DFT results

r2SCAN meta-GGA gives Co₂Ni₃ (R3̄m) a nearest neighbours (Co–Co) of 2.45 Å and a nearest neighbours (Ni–Ni) of 2.45 Å.
r2SCAN meta-GGA predicts that MnFe2Ga3 (Cmmm) has an electrons per atom (filled shells, Mn 3d) of 5.8, a band centre from the Fermi level (filled shells, Mn 3d) of -2.55 eV, an electrons per atom (filled shells, Fe 3d) of 6.8, a band centre from the Fermi level (filled shells, Fe 3d) of -2.71 eV, an electrons per atom (filled shells, Ga 4s) of 1.1 and a band centre from the Fermi level (filled shells, Ga 4s) of -7.53 eV.
r2SCAN+U shifted to the HSE06 gap gives Ac₃Al₂TiO₉ (C2/m) a refractive index at 589 nm (nearly perpendicular to the ab plane) of 2.09, a refractive index at 589 nm (at 6° from a) of 2.09 and a refractive index at 589 nm (along b) of 2.10.
r2SCAN meta-GGA predicts that La₂Al (P6̄2m) has an electrons per atom (filled shells, La 5d) of 2.2, a band centre from the Fermi level (filled shells, La 5d) of -1.23 eV, an electrons per atom (filled shells, La 4f) of 0.1, a band centre from the Fermi level (filled shells, La 4f) of -0.76 eV, an electrons per atom (filled shells, Al 3p) of 2.1 and a band centre from the Fermi level (filled shells, Al 3p) of -1.13 eV.
r2SCAN meta-GGA predicts that La₂NiRuB₂N₂ (P4̄m2) has an interband ε2 (0.5 eV) of 9.7, an interband ε2 (0.75 eV) of 21, an interband ε2 (1 eV) of 14, an interband ε2 (1.25 eV) of 13, an interband ε2 (1.5 eV) of 13 and an interband ε2 (2 eV) of 16.
r2SCAN meta-GGA gives Ti₂NiP₂ (P6₃/mmc) a volume of 14 Å³/atom.
r2SCAN meta-GGA predicts that Ca4Ni3Ga (Pmm2) has a reflectance (450 nm) of 52 %, a reflectance (550 nm) of 53 %, a reflectance (633 nm) of 54 % and a reflectance (650 nm) of 54 %.
r2SCAN meta-GGA gives TiZnGaAl (Pmmm) an electrons per atom (filled shells, Ga 4p) of 2.6, a band centre from the Fermi level (filled shells, Ga 4p) of -3.94 eV, an electrons per atom (filled shells, Al 3p) of 2.4 and a band centre from the Fermi level (filled shells, Al 3p) of -4.15 eV.